Formula	Space group	Case	Functional	Result	experiment
Pt5ZnSi	P4/mmm	neutral Pt vacancy	r²SCAN with the RPA's correction	RPA-corrected E<sub>f</sub>(V_Pt) 1.22 eV	-
Zr<sub>6</sub>O	P-31m	point defect H<sub>i</sub>	DFT-r2SCAN	binding energy (BE) of one additional H atom 0.72 eV; change in cell volume induced by one extra hydrogen atom 2.9 Å³; difference in total cell magnetic moment (with minus without one interstitial H atom) 0.00 μ_B	-
Cu2MgSnSe4	I-4	-	an optimally tuned hybrid (PBE-based)	tuned fraction of short-range exact exchange 24.6 %; quadratic spread of the Wannier function used to tune the functional 4.75 Å²	-
Mo<sub>3</sub>C<sub>2</sub>	R-3c	point defect F<sub>i</sub>	DFT-r2SCAN	binding energy (BE) of one additional F atom 0.97 eV; change in cell volume induced by one extra fluorine atom 6.0 Å³; difference in total cell magnetic moment (with minus without one interstitial F atom) 0.00 μ_B	-
rock-salt SrSe	Fm-3m	-	DFT-HSE06	theoretical smallest direct gap 3.70 eV	smallest direct gap 4.47 eV (NaCl structure, 2 K, at X)
ZnTiF<sub>6</sub>	R-3	-	DFT-HSE06	theoretical bandgap 6.6 eV	-
LaHfPt	P4/nmm	neutral point defect V<sub>La</sub>	DFT-r2SCAN	vacancy-induced change in total magnetic moment 0.00 μ_B	-
MnAlSi	I4mm	-	DFT-r2SCAN	ΔH<sub>f</sub> -0.3 eV/atom	-